DFT results

Task: estimate the DFT (PBEsol) result for the band of the Hf-O stretch of OH bonded to Hf (mixed with the bend of OH bonded to Hf and Si; the 2nd highest in wavenumber of 3 such; one mode per cell) at the reacting site after the step O-Hf(C5H5)(OH)2* + H2O → O-Hf(OH)3* + CpH (earlier: HfCp(NMe2)3 binds at O-H and loses NMe2 as HNMe2, then H2O replaces the grafted group's NMe2 with OH, releasing HNMe2 (twice)) on α-cristobalite SiO₂(101) slab bearing 4.9 single silanols (≡Si-OH) per square nanometer of surface (cell area 1.6 nm²) (remark: the product may have lower forms).
Answer: ⟨d⟩ of the stretching bonds 1.989 Å

Q: What does DFT (PBEsol) give for the band of the Mo-O stretch of O bonded to Ga and Mo (the lower in wavenumber of 2 such; one mode per cell) at the reacting site after the step O-MoO2Cl* + H2O → O-MoO2(OH)* + HCl (earlier: MoO2Cl2 binds at O-H and loses Cl as HCl) on a-InGaZnO₄ surface at a coverage of 6.9 OH/nm² (cell area 1.2 nm²) (remark: one small patch, and a learned potential made the glass; the product may have lower forms)?
A: The ⟨d⟩ of the stretching bonds is 1.829 Å.

Q: What does DFT (PBEsol) give for the band of the symmetric C-H stretch of CH3 bonded to Ge (one mode per cell) at the reacting site before the step CH3* + H* → CH4(g) (at two bonded surface atoms (Ge-CH3 and Ge-H)) on H/Si(110) (H-capped everywhere but the reacting site) (cell area 1.3 nm²)?
A: The ⟨d⟩ of the stretching bonds is 1.101 Å.

Task: estimate the r2SCAN+rVV10 result for the band of the O-H stretch of hydrogen-bonded OH bonded to Si (the 2nd highest in wavenumber of 3 such; one mode per cell) at the reacting site after the step O-H* + HfCl4 → O-HfCl3* + HCl on 4H-SiC(0001), with one OH on each top Si atom (1.0 nm² cell) (remark: an idealized termination; the product may have lower forms).
Answer: ⟨d⟩ of the stretching bonds 0.975 Å, Cartesian spring constant between the bonded atoms along the internuclear axis 42.6 eV/Å² and H···Cl H-bond distance 2.18 Å

Q: What does DFT (PBEsol) give for the band of the symmetric Si-Cl stretch of Cl bonded to Si (mixed with the motion of the slab's own bonds; one mode per cell) at the reacting site after the step O-H* + SiCl4 → O-SiCl3* + HCl on hydroxylated α-Al₂O₃(0001) surface with 15.3 bridging OH groups per nm² (cell area 1.4 nm²) (remark: the product may have lower forms)?
A: The ⟨d⟩ of the stretching bonds is 2.069 Å.

Q: What does DFT (PBEsol) give for the band of the Al-O stretch of OH bonded to Al (mixed with the bend of OH bonded to Al; 3 modes per cell) at the reacting site before the step O-H* + Hf(NMe2)4 → O-Hf(NMe2)3* + HNMe2 on OH/H-terminated AlN(101̄0) (one OH on each surface Al, one H on each surface N) (cell area 0.9 nm²)?
A: The ⟨d⟩ of the stretching bonds is 1.749 Å.

Task: estimate the r2SCAN+rVV10 result for the band of the C-H stretch of CH3 bonded to three Mo (one mode per cell) at the reacting site after the step GaMe3 → GaMe2* + Me* on bare (110)-oriented Mo (cell area 1.1 nm²) (remark: the product may have lower forms).
Answer: ⟨d⟩ of the stretching bonds 1.107 Å and Cartesian spring constant between the bonded atoms along the internuclear axis 26.6 eV/Å²

Task: estimate the DFT (PBEsol) result for the band of the antisymmetric C-H stretch of CH3 bonded to N (the 2nd highest in wavenumber of 3 such; 2 modes per cell) at the reacting site after the step Hf(NMe2)4 → Hf(NMe2)3* + NMe2* on Ru(0001), with a quarter layer of O in hcp hollows (2×2) (1.0 nm² cell) (remark: the product may have lower forms).
Answer: ⟨d⟩ of the stretching bonds 1.111 Å

Task: estimate the r2SCAN+rVV10 result for the band of the antisymmetric C-H stretch of CH3 bonded to N (the higher in wavenumber of 2 such; 3 modes per cell) at the reacting site after the step O-H* + Hf(NMe2)4 → O-Hf(NMe2)3* + HNMe2 on (0001) surface of β-Si₃N₄ bearing 6.0 OH and 6.0 NH per square nanometer (cell area 1.5 nm²) (remark: the product may have lower forms).
Answer: ⟨d⟩ of the stretching bonds 1.092 Å and Cartesian spring constant between the bonded atoms along the internuclear axis 29.8 eV/Å²

Q: What does r2SCAN+rVV10 give for the band of the antisymmetric C-H stretch of CH3 bonded to Si (the lower in wavenumber of 2 such; 5 modes per cell) at the reacting site after the step SiMe3(NMe2) → SiMe3* + NMe2* on bare hexagonal La2O3(0001) (1.2 nm² cell) (remark: the product may have lower forms)?
A: The ⟨d⟩ of the stretching bonds is 1.096 Å and the Cartesian spring constant between the bonded atoms along the internuclear axis is 29.6 eV/Å².

Task: estimate the r2SCAN+rVV10 result for the band of the symmetric Si-C stretch of CH3 bonded to Si (one mode per cell) at the reacting site after the step SiMe3(NMe2) → SiMe3* + NMe2* on bare (111)-oriented Au (cell area 1.2 nm²) (remark: the real surface's full reconstruction is left out; the product may have lower forms).
Answer: ⟨d⟩ of the stretching bonds 1.874 Å and Cartesian spring constant between the bonded atoms along the internuclear axis 13.9 eV/Å²

Task: estimate the r2SCAN+rVV10 result for the band of the N-C stretch of CH2 bonded to C and N (mixed with the C-C stretch of CH3 bonded to C; the lower in wavenumber of 2 such; one mode per cell) at the reacting site after the step Si-H* + Hf(NEtMe)4 → Si-Hf(NEtMe)3* + HNEtMe on Si₀.₅Ge₀.₅(100)-(2×1):H (one H bonded to each dimer atom) (cell area 1.2 nm²) (remark: one random arrangement of the alloy; the product may have lower forms).
Answer: ⟨d⟩ of the stretching bonds 1.457 Å, Cartesian spring constant between the bonded atoms along the internuclear axis 18.4 eV/Å² and band composition (share of the assigned motion) 31 %

Q: What does rev-vdW-DF2 give for the band of the antisymmetric Mg-O stretch of O bonded to Hf and three Mg (one mode per cell) at the reacting site after the step O-H* + Hf(NMe2)4 → O-Hf(NMe2)3* + HNMe2 on MgO(111) surface carrying 13.1 bridging OH groups per nm² (cell area 0.9 nm²) (remark: the product may have lower forms)?
A: The ⟨d⟩ of the stretching bonds is 2.031 Å.

Q: What does r2SCAN+rVV10 give for the band of the Hf-Cl stretch of Cl bonded to Hf (one mode per cell) at the reacting site after the step HfCl4 → HfCl3* + Cl* on ZrO₂(1̄11) (monoclinic, clean surface) (cell area 1.3 nm²) (remark: the product may have lower forms)?
A: The ⟨d⟩ of the stretching bonds is 2.319 Å and the Cartesian spring constant between the bonded atoms along the internuclear axis is 15.6 eV/Å².

Task: estimate the DFT (PBEsol) result for the band of the C-C stretch of CH3 bonded to C (2 modes per cell) at the reacting site after the step O-H* + AlEt3 → O-AlEt2* + C2H6 on hydroxylated monoclinic HfO₂(1̄11) with terminal and bridging OH densities of 2.3 and 2.3 nm⁻² respectively (cell area 1.3 nm²) (remark: the product may have lower forms).
Answer: ⟨d⟩ of the stretching bonds 1.530 Å

Task: estimate the DFT (PBEsol) result for the band of the symmetric C-H stretch of CH2 bonded to two C (2 modes per cell) at the reacting site after the step Ru(EtCp)2 → C14H17Ru* + H* (Ru(EtCp)2 dissociates at a C-H bond of an ethyl's CH3) on bare (111)-oriented Ir (cell area 1.0 nm²) (remark: the product may have lower forms).
Answer: ⟨d⟩ of the stretching bonds 1.109 Å